First-principles data

CsLuSeS (space group #10) (superlattice, 1/1 stacking) was studied in r2SCAN, where its mean separation ⟨d⟩ between sulfur and its 3 closest neighbors equals 2.750 Å and its mean separation ⟨d⟩ between selenium and its 3 closest neighbors equals 2.819 Å.
Sn2TeSSe2 (space group #10) (superlattice, 2/2 stacking) was studied in PBE+D3(BJ), where its mean separation ⟨d⟩ between sulfur and its 3 closest neighbors equals 2.646 Å and its mean separation ⟨d⟩ between tellurium and its 3 closest neighbors equals 2.906 Å.
Within r2SCAN, ZrWSn2Se4S4 (space group #3) (superlattice, 2/2 stacking) is found to have a mean separation ⟨d⟩ between sulfur and its 3 closest neighbors of 2.557 Å and a mean separation ⟨d⟩ between selenium and its 3 closest neighbors of 2.696 Å.
Within rev-vdW-DF2, SnPtS4 (space group C2/m) is found to have a mean separation ⟨d⟩ between sulfur and its 3 closest neighbors of 2.497 Å.
PtPdTe2S2 (space group #6) was studied in PBE+D3(BJ), where its mean separation ⟨d⟩ between sulfur and its 3 closest neighbors equals 2.501 Å.
SnGe3Se2S2 (space group Pm) was studied in rev-vdW-DF2, where its mean separation ⟨d⟩ between sulfur and its 3 closest neighbors equals 2.536 Å.